First-principles data

We ran DFT-r2SCAN on K2HAsO4·6H2O (Cc) and found that its elastic constant (C11) is 39.1 GPa, its elastic constant (C12) is 20.2 GPa, its elastic constant (C13) is 17.9 GPa, its elastic constant (C22) is 32.5 GPa, its elastic constant (C23) is 18.1 GPa and its elastic constant (C33) is 38.7 GPa.
We ran DFT-r2SCAN on CaP2N4 (Cc) and found that its elastic constant (C11) is 160 GPa, its elastic constant (C12) is 65.5 GPa, its elastic constant (C13) is 127 GPa, its elastic constant (C22) is 170 GPa, its elastic constant (C23) is 93.2 GPa and its elastic constant (C33) is 266 GPa.